Computed values

At the PBE level, TlInClBr [P4mm, #99] (+2% uniaxial strain along [001]) (remark: doubtful) shows an electron band mass of 0.25 m_e.
According to TPSS, alpha-PbO2-type magnesium hydride (+1% biaxial strain in the (001) plane) (remark: doubtful) has an electron band mass of 0.42 m_e.
According to PBEsol, SrTiN2 [P4/nmm, #129] (at 10 GPa) (remark: doubtful) has an electron band mass of 0.18 m_e.
According to LDA, Zr2GeSiO8 [P-4m2, #115] has an electron band mass of 0.68 m_e.
According to WC, LaPIn2O6 [P-3m1] has an electron band mass of 1.34 m_e.
At the PBE level, lanthanum copper oxytelluride [P4/nmm, #129] (+4.5% shear strain between [110] and [001]) shows an electron band mass of 0.50 m_e.
According to GLLB-SC, a sheet of palladium ditelluride (remark: doubtful) has an electron band mass of 0.48 m_e.
At the PBE level, Ta3VO10 [P-4, #81] (remark: doubtful) shows an electron band mass of 0.76 m_e.
According to GLLB-SC, cubic indium germanate has an electron band mass of 0.25 m_e.
According to PBEsol, Na2HfMoO6 [R3] (remark: doubtful) has an electron band mass of 0.58 m_e.
At the LDA level, ordered GeS0.25Se0.75 [Pm, #6] (-0.5% uniaxial strain along [001]) shows an electron band mass of 0.22 m_e.
At the PBE level, SnGeO3 [C2/c] shows an electron band mass of 0.40 m_e.
At the r2SCAN level, 3R-InAgO2 shows an electron band mass of 0.31 m_e.
At the PBEsol level, Mg4GeSiO8 [P3m1, #156] (+1.6% uniaxial strain along [0001], other dimensions held) shows an electron band mass of 0.40 m_e.
According to PBE, GeSi2N4 [P21/m, #11] (+1.6% uniaxial strain along [001]) has an electron band mass of 0.42 m_e.
At the r2SCAN level, C-type scandia (+1.12% shear strain between [001] and [110]) shows an electron band mass of 1.15 m_e.
According to PBE+D3(BJ), ordered In0.5Al0.5Se [Cm, #8] (-2% uniaxial strain along [100]) has an electron band mass of 0.24 m_e.
According to LDA, ordered PbSe0.4Te0.6 [C2/m, #12] (+0.5% biaxial strain in the (001) plane) (remark: doubtful: the gap is so narrow that the bands may be inverted) has an electron band mass of 0.11 m_e.
At the PBE+D3(BJ) level, CdZnSi2O6 [R3, #146] (+4.5% biaxial strain in the (0001) plane, other dimensions held) shows an electron band mass of 0.27 m_e.
At the GFN1-xTB (tight binding) level, NaAg4Br5 [C2/m, #12] shows an electron band mass of 0.52 m_e.
According to PBE+D3, KLaSn2O6 [P4/mmm, #123] (+2% uniaxial strain along [001], other dimensions held) has an electron band mass of 0.18 m_e.
At the RPBE level, AlSi2NbO8 [I-4m2, #119] shows an electron band mass of 1.52 m_e.
According to PBEsol, a sheet of WMoS2Te2 (+1% biaxial strain in its plane) has an electron band mass of 0.45 m_e.
According to PBE, Rh2O3(II)-type indium(III) oxide (+6.75% shear strain between [010] and [100]) has an electron band mass of 0.13 m_e. Measurements on unstrained In2O3 (Ia-3) find an electron mass of 0.3 m_e (density-of-states).